First-principles data

CrNO4 [Cmcm] was studied in SevenNet-0 (machine-learned potential) (remark: doubtful: it relaxed to a cell whose proportions differ from the given one's by over 8%), where its lowest optical phonon at the zone centre (negative if imaginary) equals 108.6 cm⁻¹. Experiment gives unstrained BH4K (cubic, F-43m) a refractive index of 1.494 (at 589 nm). α-BH4K [F-43m] (+1% uniaxial strain along [110]) was studied in PBE, where its lowest optical phonon at the zone centre (negative if imaginary) equals 157.7 cm⁻¹, its mean electronic relative permittivity equals 2.291 and its long-wavelength refractive index (mean over directions) equals 1.514. MnTe [P63/mmc] was studied in optB88-vdW (remark: doubtful: it relaxed to a cell whose proportions differ from the given one's by over 8%), where its lowest optical phonon at the zone centre (negative if imaginary) equals 105.7 cm⁻¹. Within CHGNet 0.3.0 (machine-learned potential), CdLa2O6Ti [Fm-3m] is found to have a lowest optical phonon at the zone centre (negative if imaginary) of -313.9 cm⁻¹. Within LDA, B2NP [R3m] is found to have a lowest optical phonon at the zone centre (negative if imaginary) of 294.1 cm⁻¹. Pb3V [Pm-3n] was studied in SevenNet-0 (machine-learned potential), where its lowest optical phonon at the zone centre (negative if imaginary) equals -60.04 cm⁻¹. Within PBEsol, CSi13 [R3] is found to have a lowest optical phonon at the zone centre (negative if imaginary) of 156.1 cm⁻¹. NiO [P42/mmc] was studied in PBE, where its lowest optical phonon at the zone centre (negative if imaginary) equals 227.1 cm⁻¹.